First-principles data

SiO2 (amorphous, 4.1 surface OH per nm²), Hf atom (bonded to 4 N, and to O of the surface) of intact adsorbed Hf(NEtMe)4, θ = 0.69 nm⁻² by PBEsol ΔSCF on r2SCAN+rVV10 geometries (remark: not checked against measurements; one small patch, and a learned potential made the glass; the surface is metastable, as it has a lower form; at best metastable, as a reacted form is lower; less sure for a transition metal in a compound) -> ΔEB(Hf 4f7/2) relative to Hf with 4 N nearest neighbors in gas-phase Hf(NEtMe)4 0.61 eV
bare (100)-oriented silicon surface with asymmetric dimers in a primitive (2×2) pattern, Hf atom (bonded to 3 N and 5 C, and to Si of the surface) of intact adsorbed HfCp(NMe2)3, θ = 0.85 nm⁻² by r2SCAN ΔSCF on r2SCAN+rVV10 geometries (remark: not checked against measurements; partly dissociated, with a bond stretched by over 18%; less sure, as electrons probably drifted into a level that the hole pulls down; less sure for a transition metal in a compound) -> Hf 4f7/2 XPS chemical shift relative to hafnium bonded to 3 N and 5 C in gaseous cyclopentadienyl tris(dimethylamino)hafnium 1.15 eV, final-state (screening) part of the Hf 4f7/2 shift (relative to Hf bonded to 3 N and 5 C in gaseous HfCp(NMe2)3) -2.03 eV
hydroxylated monoclinic HfO2(001), with 7.6 bridging OH per nm², Hf atom (in C9H24HfN3; bonded to 3 N, and to 3 O of the surface) of the adsorbed product of the step O-H* + Hf(NEtMe)4 → O-Hf(NEtMe)3* + HNEtMe, coverage 0.95 per nm² by PBEsol ΔSCF on r2SCAN+rVV10 geometries (remark: not checked against measurements; the product may have lower forms; less sure for a transition metal in a compound) -> ΔEB(Hf 4f7/2) relative to Hf with 4 N nearest neighbors in gas-phase Hf(NEtMe)4 0.42 eV
bare Ru(0001), Hf atom (bonded to 4 F, and to Ru of the surface) of intact adsorbed HfF4, coverage 0.99 per nm² by r2SCAN ΔSCF on r2SCAN+rVV10 geometries (remark: not checked against measurements; less sure for a transition metal in a compound) -> hafnium 4f7/2 core-electron binding energy shift (ΔCEBE) from Hf bonded to 4 F in gaseous HfF4, after addition of the work function of the surface without adsorbate -4.37 eV, Hf 4f7/2 BE shift due to initial-state effects, relative to Hf with bonds to 4 F in HfF4 vapor, with the adsorbate-free surface's WF added -0.58 eV, screening contribution to the Hf 4f7/2 binding energy shift with respect to Hf bound to 4 F in gaseous HfF4, with the work function of the adsorbate-free surface added -3.79 eV
amorphous Si3N4 with NH2 and NH surface densities of 4.3 and 4.3 nm⁻², respectively, Hf atom (bonded to 4 N, and to N of the surface) of intact adsorbed Hf(NMe2)4, θ = 0.86 nm⁻² by r2SCAN ΔSCF on r2SCAN+rVV10 geometries (remark: not checked against measurements; one small patch, and a learned potential made the glass; the surface is metastable, as it has a lower form; a bond of the surface opens; less sure for a transition metal in a compound) -> ΔEb(Hf 4f7/2) with respect to Hf with 4 N nearest neighbors in gaseous Hf[N(CH3)2]4 -0.11 eV, initial-state part of the Hf 4f7/2 shift (relative to Hf bonded to 4 N in gaseous Hf(NMe2)4) 0.72 eV, final-state (screening) part of the Hf 4f7/2 shift (relative to Hf bonded to 4 N in gaseous Hf(NMe2)4) -0.83 eV